{"formula": "H3PO4 attack on a Cd(OH)(H2O)2-SH cluster representing CdS with Cd–S bond rupture in aqueous medium", "case": "direct mechanism with no adduct intermediate, 3 additional explicit waters, etchant concentration 1 mol/L", "xc": "PBE0-D3(BJ)/SMD//B3LYP-D4", "remark": "this method missed its lab check; includes the metal's uptake of water; the metal may hold too few waters", "Gibbs free energy of association of the separated reactants into the reactant complex at 25 °C [kJ/mol]": -49.4, "Gibbs energy of the transition state relative to the separated reactants (2 Cd-O bonds form and Cd-S breaks, 25 °C) [kJ/mol]": 3.1, "free energy of the product complex with respect to the isolated reactants at 25 °C [kJ/mol]": -2.5}